With DFT (r2SCAN), we obtain for PdAs3 (Im-3) a magnetic moment of 0.00 μB per atom. Calculations on Nb4Zr4ScLi11Te8O48 (P1, triclinic) with r2SCANh yield a magnetic moment of 0.00 μB per atom.